Computed values

r²SCAN gives an ordered alloy with B substituting for 1 of 6 Al atoms in aluminum nitride (AlN) in No. 186 (wurtzite structure, neutral Al5BN6 cell of symmetry P31m, in shear on (10-10) along [-12-10], other stresses relaxed) (remark: not checked against measurements; earlier instabilities weren't tested) a change in ideal shear strength relative to the pure host of 3.1 %.